[PBEsol] HfSnSi2O8 [I-4m2]: unit cell dimension a = 6.541 Å, unit-cell edge length c = 6.014 Å, D_calc = 6.213 g/cm3, average distance from each atom to its closest neighbor = 1.713 Å, mean separation ⟨d⟩ between tin and its 8 closest neighbors = 2.190 Å
[PBEsol] AlCuRhNi [#25]: unit cell dimension a = 2.663 Å, unit cell dimension b = 3.577 Å, unit-cell edge length c = 5.133 Å, D_calc = 8.563 g/cm3, average distance from each atom to its closest neighbor = 2.526 Å, smallest interatomic separation = 2.514 Å